Simulation summary

formula  symmetry  system  functional  result
InGaTe2  I4/mcm, #140  uniaxially strained by -1.5% along [100]  r2SCAN  atomic volume 30 Å³/atom
Ta2Ru6Al3Zn  I4mm, #107  -  MACE-MPA-0 (machine-learned potential)  isotropic shear modulus μ (Hill approximation) 112.5 GPa; isotropic Young's modulus in the Voigt–Reuss–Hill (VRH) scheme 285.9 GPa; highest Gamma-point phonon wavenumber of the calculated cell 322.2 cm-1; ΔE_mix vs. P4/mmm TaRu3Al2 and P4/mmm TaRu3Zn2 0.957 meV atom⁻¹; isotropic Poisson ratio (VRH) 0.271; longitudinal sound velocity v_l (polycrystalline) 5.811 km s⁻¹
V2WSi6  C222, #21  -  PET-MAD-S 1.6 (machine-learned potential)  lowest optical phonon frequency at Γ (imaginary shown as negative) 176.5 cm-1
CaZn2PCl3  Pm, #6  -  PBEsol  static dielectric constant κ 10